Computed values

Calculations on Bi substituting for Sn in La5Ir2Sn [Fmmm] (1 in 4) with PET-MAD-S 1.6 (machine-learned potential) yield a ΔE_sub of -0.40 eV.

With vdW-DF3-opt1, we obtain for substitutional mercury on the indium site (Hg_In) (9-fold site) in Sr2In3 [C2/m] (1 in every 18 substituted) a density of states N(E) averaged over approximately E_F ± 0.4 eV of 0.763 states/eV per atom.

Calculations on substitutional tantalum on the vanadium site (Ta_V) in VRu2Si [P4/mmm] (1 in every 8 substituted) with PBEsol+DMFT yield a maximum PM-phase persistent d-shell moment of 0.670 μ_B and a largest equal-time local magnetic moment of any d shell of 1.904 μ_B.

With DFT-r2SCAN, we obtain for NaLi2MoO3F3 [R3] (remark: doubtful) a CBM effective mass of 5.64 m₀.

With DFT-r2SCAN, we obtain for the (100) facet of Hf2Au3 [P4/nmm] (d_slab = 7.0 Å) a surface energy per unit area of 2.03 J/m^2.

Calculations on AlGeO3 [P-31m] with DFT-PBEsol yield a formation energy per atom of -2.37 eV atom⁻¹.

With PET-OMat-S (machine-learned potential), we obtain for Ca3NiIn3Ge2 [P-62m] an elastic stiffness constant C44 of 42.86 GPa, a VRH Poisson's ratio of 0.245, a longitudinal wave velocity of the polycrystalline aggregate of 4.130 km s⁻¹, a transverse elastic wave velocity in the polycrystal of 2.401 km s⁻¹ and a θ_D from the mean sound velocity of 278.7 K.

With PET-OMAD-S (machine-learned potential), we obtain for Y4AgZn [P4/mmm] a volume per atom of 25.5 Å³ per atom.